First-principles data

When Ba4F4ICl3 [I4mm] is calculated with GGA-PBEsol, the cell volume per atom is 24 Å³/atom. We ran PET-OMAD-S (machine-learned potential) on Cl₅Cs₄GeI₇Sn [#1] and found that its cell volume per atom is 38 Å³/atom. We ran GGA-PBE on the (100) surface plane of N₃Nb₂V [#31] (5.8 Å film) and found that its average nearest-neighbour interatomic distance is 2.044 Å, its geometric slab thickness excluding atomic radii is 4.282 Å and its smallest interatomic separation is 1.942 Å. When Sn substituting for Al in TiNbRu4Al2 [R-3m] (1 in 8) is calculated with GGA-PBE (remark: doubtful: it includes the strain energy of another functional's geometry), the energy of substitution is 1.3 eV.